DFT results

α-cristobalite SiO2(101) surface with 4.9 single silanol groups per nm², band of the C-O stretch of CO bonded to Ru (the lower in wavenumber of 2 such; one mode per cell) at the reacting site after the step Ru(chd)(CO)3 → Ru(chd)(CO)2* + CO (chd = 1,3-cyclohexadiene), simulation cell of 1.6 nm²
functional: PBEsol
remark: not checked against measurements; the product may have lower forms
absolute IR intensity A per cell (E-field perpendicular to the surface): 3.9 km/mol